Cs8PaO6 (R-3) was studied in r²SCAN+rVV10, where its calculated electronic band gap equals 0.00 eV. Within r2SCAN, B8O (Pm, No. 6) is found to have a calculated electronic band gap of 2.19 eV. Rb4NaPu3O12 (Im-3m) was studied in r2SCAN, where its calculated electronic band gap equals 0.53 eV. La3Mo14O30 (P1, No. 1) was studied in r²SCAN+U, where its calculated electronic band gap equals 0.99 eV.